Computed values

| compound | symmetry | system | method | remark | result |
|---|---|---|---|---|---|
| reaction Ir(hfac)(CO)2(g) + 7 H2O(g) → Ir(s) + CF3CHO(g) + 5 CO2(g) + 11/2 H2(g) + 3 HF(g) | - | hfac: hexafluoroacetylacetonate | RPBE//rev-vdW-DF2 | this method missed its lab check, putting depositions too far uphill | electronic reaction energy ΔEr -0.17 eV; ΔrG at 200 °C, pi = 1 bar for every gas -5.20 eV; ΔrG at 300 °C, pi = 1 bar for every gas -6.01 eV; ΔrG at 400 °C, pi = 1 bar for every gas -6.83 eV |
| wurtzite gallium nitride | - | Li-Mg pair (Li_Ga–Mg_Ga), M_tot = 1 μ_B at q = -2, M_tot = 0 μ_B at q = -3 | HSE06 hybrid DFT | the pair isn't bound at some charges | mass-weighted lattice relaxation ΔQ between the -2 and -3 charge states 1.70 amu^½ Å; largest shift in atomic position between the relaxed -2 and -3 charge states 0.21 Å |
| monoclinic HfO2 | P21/c | Si on Hf's site next to a vacancy of O, on the O site with 3 Hf neighbours at a mean 2.08 Å, net spin 0 μB at charge 0 and 1 μB at charge -1 | HISS | such values missed their lab check | E_opt (vertical), electron photoionization to the conduction band from charge -1 2.66 eV |
| the reaction (CH3)2NNH2* → CH3N(CH2)NH2* + H* on Ru(0001) precovered with 5.9 Cl per nm² | - | 1.02 nm² cell | harmonic transition-state theory on optB88-vdW//rev-vdW-DF2 | the same calculation in rev-vdW-DF2 missed its lab check on clean surfaces' barriers; any barrier to entering the layer is left out; may be too fast, as any rise to the separated fragments isn't counted | log₁₀ of the reaction probability per gas-surface collision at 300 °C, without blocking by the layer 0.0 |
| Sr-doped rutile TiO2 with 1 Sr replacing Ti and 1 O vacancy per 12 formula units | - | lowest-energy configuration in the search, zero-stress geometry, symmetry P1, a ≤ b along the parent rutile axes | DFT-LDA | not checked against measurements; the rutile cell is probably only metastable; the rutile cell is partly reconstructed; the rutile cell can't hold a distortion that may lower it; the cell is polar, so this may be a frozen ferroelectric's response; undoped rutile TiO2 comes out much too soft; includes local shifts around the defects | P_ionic from formal oxidation states 55.0 μC/cm² |
| rutile titanium dioxide | - | Ir at the Ti position (Ir_Ti), charge +3, spin 1, about D2h symmetry, nucleus: Ti with 6 O at 1.91 to 2.09 Å, 3.65 Å from the atom with the most spin, mean of 4 alike | PBEsol on HSE06 geometries | not checked against measurements; the ground state is unsure | e²qQ/h of ⁴⁷Ti -19.8 MHz |
| bare 4H-polytype SiC(11-20) | - | C atom (in C4H12NSi; bonded to 3 H and Si; one of 2 alike) of reacted SiMe3(NMe2) (split into C4H12NSi (on C and Si) and CH3 (on Si)), at a coverage of 0.93/nm² | r2SCAN ΔSCF on r2SCAN+rVV10 geometries | not checked against measurements; other products may be lower | C 1s core-level shift (CLS) from the C site with 3 H and one Si as nearest neighbors in an isolated DMATMS molecule 0.38 eV; initial-state C 1s CLS (ref.: C bonded to 3 H and Si in gas-phase DMATMS) 1.78 eV; ΔBE_FS(C 1s) (final-state term, vs C bonded to 3 H and Si in gas-phase Me3SiNMe2) -1.40 eV |
| wurtzite aluminum nitride | - | P at the N position (P_N), N↑ − N↓ equivalent to 0 μB at q = +2 and 1 μB at q = +1, higher-lying local minimum at q = +2 | r2SCAN meta-GGA | one charge would lose its carrier to a band; one vibration describes it poorly; such values missed their lab check | ħω_eff, charge state q = +2, along the +2/+1 configuration coordinate 42 meV; electron–phonon coupling strength (Huang–Rhys factor) in charge state +1, from the geometry of charge state +2 57; ħω_eff, charge state q = +1, along the +2/+1 configuration coordinate 54 meV; emission FWHM at 0 K for electron capture in charge state +2 0.56 eV |
| the aqueous cleavage of the Ti-O bond of Ti(OH)3-OTi(OH)3 (a cluster model of TiO2) by water | - | 2 further explicit waters, in pure water, hydrolysis | B3LYP-D4/C-PCM | this method missed its lab check; the metal has fewer neighbors than in many solids, so may react far more easily than its film; the metal may hold too few waters; ωB97M-V's barriers on metals are below measured ones; forms with a further bridge, which can be much lower, were left out | free energy rise between the two structures that determine the ωB97M-V barrier (25 °C) 53.6 kJ mol⁻¹ |
| hexagonal boron nitride | - | C-vacancy pair (C_B–V_N), at the measured lattice, charge +1, spin 1/2, about C2v symmetry, nucleus: B with 3 N at 1.42 to 1.44 Å, 4.59 Å from the atom with the most spin | HSE06 hybrid DFT | in a test radical the isotropic part was over 25% off the all-electron value | ¹¹B isotropic HFCC 7.82 MHz; ¹¹B anisotropic hyperfine constant b (A∥ = a + 2b) 0.96 MHz |
| reaction Ni(dmap)2* → Ni(CH3N(CH3)CHCH(CH3)O)(dmap)* + H* on Ni/Si-terminated NiSi(111) precovered with 1.3 dmap per nm² | - | 1.54 nm² cell, dmap: 1-dimethylamino-2-propoxide | optB88-vdW//rev-vdW-DF2 | the same calculation in rev-vdW-DF2 missed its lab check on clean surfaces' barriers; the clean surface was searched harder than the layer; further bonds break past the saddle | ΔΔE_TS (covered − clean, each vs. gas phase) -0.29 eV |
| hydroxylated β-Ga2O3(010) at a terminal OH coverage of 5.8 nm⁻² and a bridging OH coverage of 5.8 nm⁻² | - | C atom (in C5H7O2; bonded to O and 2 C; one of 2 alike) of reacted acetylacetone (enol) (split into C5H7O2 (on Ga) and H (on O)), at a coverage of 0.73/nm² | HSE06 ΔSCF on r2SCAN+rVV10 geometries | not checked against measurements; other products may be lower | core-level C 1s binding-energy shift relative to C bonded to O and 2 C in gaseous Hacac, C-O 1.25 Å, C-C 1.43 to 1.50 Å -0.69 eV |
| α-quartz SiO2(0001) surface with a geminal silanol density of 9.7 nm⁻² | - | ordered monolayer of the silanetriol C7H10O3Si (O-H* + R-Si(OH)3 → O-Si(OH)2R* + H2O, R = benzyl), 4.87 molecules per square nanometre, with 2 in the computational cell | BEEF-vdW on rev-vdW-DF2 geometries | not checked against measurements; the silanes aren't cross-linked; includes a rearrangement of the surface | average reaction energy per adsorbate (uncoated surface and gas as reference, negative = favourable) -0.22 eV |
| intact Si–O bond near the interface between Si4O5N2 and Si(001) | - | 1.4 Å into the amorphous Si4O5N2 from interface 1, total charge 0, reaction: among the atoms of Si-O + HF, a step that breaks F-H and forms Si-F and O-H | r2SCAN + transition-state theory with a kT/h prefactor | one path at one site in one model; a more direct path may be much lower; not checked against measurements | log₁₀ of the forward reaction rate (s⁻¹) including zero-point energy at 125 °C -7.5; log₁₀ of the forward reaction rate (s⁻¹) including zero-point energy at 400 °C 1.1; log10 of the backward rate constant in s⁻¹, including ZPE correction, at 125 °C -1.0; log10 of the backward rate constant in s⁻¹, including ZPE correction, at 400 °C 4.9 |
| Si dangling bond (Si_2O≡Si•) near the interface of the HfO2/SiO2 stack with Si(001) (model 2) | - | 0.5 Å into the Si from interface 1, the upper (001) face of Si against SiO2, total charge 0, reaction: Si• + HF → Si-F + H | LC-ωPBE | one path at one site in one model; the released atom ends up bonded, not free; an end point may not be fully relaxed; not checked against measurements | apparent reaction barrier measured from the isolated neutral dangling bond and gaseous HF 1.12 eV; ΔEFS vs. DB⁰ + HF(g) -2.30 eV |
| amorphous ZrO2 on an amorphous SiO2 substrate | - | Si atom (bonded to 3 O at 1.66 to 1.70 Å and 1 Zr at 2.88 Å; 1.4 Å from the defect's centre; 0.9 Å into the amorphous SiO2 from the interface) at an O vacancy (charge 0; 0.3 Å into the amorphous ZrO2 from the interface) in a stack | r2SCAN ΔSCF on HSE06 geometries | atoms' shifts narrowly missed their lab check; one small model of the interface; the frozen core made Si's shifts 12% too large in test molecules | change in the same atom's Si 2p binding energy on introducing the defect -1.45 eV |